Computed values

amorphous HfF4, reaction Hf* + 4 F* + 3 SiCl4(g) → Hf vacancy + HfFCl3(g) + 3 SiFCl3(g) at a top Hf atom (originally bonded to 6 F), 1.39 nm² cell
functional: RPBE//r²SCAN+rVV10
remark: r2SCAN+rVV10 missed its lab check on which materials etch; one site of one small amorphous model
ΔE$_{overall}$ per atom removed: -0.01 eV

a-AlF$_{3}$, reaction Al* + 3 F* + 3 HBr(g) → Al vacancy + AlBr3(g) + 3 HF(g) at a top Al atom (originally bonded to 5 F), in-plane supercell area: 1.39 nm2
functional: r²SCAN+rVV10
remark: this method missed its lab check on which materials etch; one site of one small amorphous model
ΔE$_{overall}$ per atom removed: 5.06 eV

solid ZrF$_{4}$ (C2/c), etch reaction ZrF4(s) + 2 Hacac(g) → ZrF2(acac)2(g) + 2 HF(g)
functional: HSE06-D3(BJ)//r²SCAN+rVV10
remark: only r2SCAN+rVV10 has a lab check's verdict
ΔE$_{overall}$ per atom removed: 1.86 eV

ZrF$_{4}$(-111) in the β phase, reaction Zr* + 4 F* + Sn(acac)2(g) → Zr vacancy + ZrF3(acac)(g) + SnF(acac)(g) at a top Zr atom (originally bonded to 6 F), in-plane supercell area: 1.80 nm2
functional: r²SCAN+rVV10
remark: this method missed its lab check on which materials etch
ΔE$_{overall}$ per atom removed: 2.29 eV

fluorinated monoclinic HfO2(-111), with 18.3 F per nm², reaction Hf* + 4 F* + 2 CH3CN(g) → Hf vacancy + HfF4(CH3CN)2(g) at a top Hf atom (originally bonded to already come out onto the surface, 6.3 Å from its site, and has 6 F), in a rebuilt form of the surface, 1.31 nm² cell
functional: rev-vdW-DF2//r²SCAN+rVV10
remark: not checked against measurements; the surface has many rebuilt forms, and lower ones may exist; the surface is metastable, as it has a lower form
ΔE$_{overall}$ per atom removed: 1.07 eV

solid Ga$_{2}$O$_{3}$ (C2/m), etch reaction 1/2 Ga2O3(s) + 3 HCl(g) + PMe3(g) → GaCl3(PMe3)(g) + 1.5 H2O(g)
functional: ωB97M-V//r²SCAN+rVV10
remark: only r2SCAN+rVV10 has a lab check's verdict
ΔE$_{overall}$ per atom removed: -1.51 eV

fluorinated bixbyite In2O3(111), with 3.4 F per nm², reaction In* + 3 F* + 2 H(Me2amd)(g) → In vacancy + InF(Me2amd)2(g) + 2 HF(g) (Me2amd = N,N'-dimethylacetamidinate) at a top In atom (originally bonded to 3 O and 3 F), 1.78 nm² cell
functional: HSE06-D3(BJ)//r²SCAN+rVV10
remark: r2SCAN+rVV10 missed its lab check on which materials etch
ΔE$_{overall}$ per atom removed: 5.25 eV

LaCl3(10-10), reaction La* + 3 Cl* + NH3(g) → La vacancy + LaCl3(NH3)(g) at a top La atom (originally bonded to 8 Cl), 1.96 nm² cell
functional: ωB97M-V//r²SCAN+rVV10
remark: not checked against measurements
ΔE$_{overall}$ per atom removed: 4.14 eV

hexacoordinate site on the (01-12) face of GaF$_{3}$, reaction Ga* + 3 F* + 2 CH4(g) → Ga vacancy + GaF(CH3)2(g) + 2 HF(g) at a top Ga atom (originally bonded to 6 F), in-plane supercell area: 2.01 nm2
functional: HSE06-D3(BJ)//r²SCAN+rVV10
remark: r2SCAN+rVV10 missed its lab check on which materials etch
ΔE$_{overall}$ per atom removed: 5.52 eV

a-AlOF, reaction Al* + 3 F* + pyridine(g) → Al vacancy + AlF3(py)(g) (py = pyridine) at a top Al atom (originally bonded to 4 F and 2 O), reconstructed surface, 1.39 nm² cell
functional: r²SCAN+rVV10
remark: not checked against measurements; one site of one small amorphous model
ΔE$_{overall}$ per atom removed: 3.58 eV

amorphous Al2O3 with 7.2 F per nm², reaction Al* + 3 F* + 2 SiCl4(g) → Al vacancy + AlFCl2(g) + 2 SiFCl3(g) at a top Al atom (originally bonded to 2 O and 2 F), 1.11 nm² cell
functional: r²SCAN+rVV10
remark: this method missed its lab check on which materials etch; one patch of a glass that a learned potential made; the surface is metastable, as it has a lower form
ΔE$_{overall}$ per atom removed: 2.67 eV